WO3 (P6), (10-10) surface by learned potential, on a structure that it relaxed and DFT didn't => adsorption energy of H2O by a learned potential, on a structure that it relaxed and DFT didn't -1.03 eV, adsorption energy of NH3 by a learned potential, on a structure that it relaxed and DFT didn't -1.44 eV, adsorption energy of H2O less that of NH3 by a learned potential, on a structure that it relaxed and DFT didn't 0.40 eV
B2 W1(01-111) surface (R-3m, No. 166), slab: large by learned potential, on a structure that it relaxed and DFT didn't => adsorption energy of H2O by a learned potential, on a structure that it relaxed and DFT didn't -0.87 eV, adsorption energy of NH3 by a learned potential, on a structure that it relaxed and DFT didn't -1.52 eV, adsorption energy of H2O less that of NH3 by a learned potential, on a structure that it relaxed and DFT didn't 0.65 eV
Ir1 Pt1(31-3) surface (C2/m, No. 12), slab: large by learned potential, on a structure that it relaxed and DFT didn't => adsorption energy of H2O by a learned potential, on a structure that it relaxed and DFT didn't -0.52 eV, adsorption energy of NH3 by a learned potential, on a structure that it relaxed and DFT didn't -1.35 eV, adsorption energy of H2O less that of NH3 by a learned potential, on a structure that it relaxed and DFT didn't 0.83 eV
Nb1 O16 Tl2 V5(100) surface (P21/m, No. 11) by learned potential, on a structure that it relaxed and DFT didn't => adsorption energy of H2O by a learned potential, on a structure that it relaxed and DFT didn't -0.63 eV
ReB2-type RuB2(10-10) surface, slab: large by learned potential, on a structure that it relaxed and DFT didn't => adsorption energy of H2O by a learned potential, on a structure that it relaxed and DFT didn't -0.70 eV, adsorption energy of NH3 by a learned potential, on a structure that it relaxed and DFT didn't -1.58 eV, adsorption energy of H2O less that of NH3 by a learned potential, on a structure that it relaxed and DFT didn't 0.89 eV
Ir8Ge7B (Pm), (012) surface, slab: large by learned potential, on a structure that it relaxed and DFT didn't => adsorption energy of H2O by a learned potential, on a structure that it relaxed and DFT didn't -0.49 eV, adsorption energy of NH3 by a learned potential, on a structure that it relaxed and DFT didn't -1.16 eV, adsorption energy of H2O less that of NH3 by a learned potential, on a structure that it relaxed and DFT didn't 0.67 eV
B1 Co12 Ir17 Mn3(0001) surface (P3m1, No. 156), slab: large by learned potential, on a structure that it relaxed and DFT didn't => adsorption energy of H2O by a learned potential, on a structure that it relaxed and DFT didn't -0.61 eV, adsorption energy of NH3 by a learned potential, on a structure that it relaxed and DFT didn't -1.08 eV, adsorption energy of H2O less that of NH3 by a learned potential, on a structure that it relaxed and DFT didn't 0.47 eV